DFT results

LAK on r2SCAN geometries predicts that an O atom (bonded to 2 In, 1 Ga and 1 Zn; 3.39 Å from the defect) at an O vacancy (charge 0; the missing O was bonded to 1 Ga and 2 Zn; nearest metals Zn at 1.5 Å, Ga at 1.7 Å, Zn at 1.9 Å, Zn at 3.2 Å and Zn at 3.5 Å) in amorphous InGaZnO₄ generated with a cooling rate of 3 K/ps (remark: such values missed their lab check; a learned potential made the glass) has a quadrupole coupling C_Q of ¹⁷O of 2.32 MHz.